Calculated properties

Calculations on HF2⁻-mediated Ge–Si bond breaking with NH4⁺ participation in the SiGe model compound GeH(SiH3)(OH)-SiH3 in water (3 extra explicit H2O, preassociated etchant at 1 mol/L, alternative to the lowest path found, direct route, no adduct) with ωB97M-V/SMD//B3LYP-D4 (remark: this method missed its lab check; ωB97M-V's barriers for Ge and SiGe are far above those from measured etch rates) yield a Gibbs energy barrier at 25 °C (largest rise from the reactants or any minimum reached first) of 152.3 kJ/mol. With LC-ωPBE-D3(BJ)/SMD//B3LYP-D4, we obtain for the aqueous cleavage of the Sn-O bond of Sn(OH)-OSnOH (a cluster model of SnO) by water (3 further explicit waters, in pure water, hydrolysis) (remark: this method missed its lab check; rough, as its top isn't a saddle; the metal has fewer neighbors than in many solids, so may react far more easily than its film; the metal may hold too few waters; ωB97M-V's barriers on metals are below measured ones; forms with a further bridge, which can be much lower, were left out) a Gibbs energy barrier at 25 °C (largest rise from the reactants or any minimum reached first) of 21.5 kJ/mol and a log10 of the Eyring rate per bond in s⁻¹ (25 °C, in pure water) of 9.0.